First-principles data

Q: What does TASK on r2SCAN geometries give for bulk BAs (F-43m) in which C substitutes for 6.25% of the As (N_C = 2.3×10²¹ cm⁻³) (periodic charge-neutral doping, pristine r2SCAN lattice constants, SOC not included) (remark: not checked against measurements)?
A: The p/N_A is 1.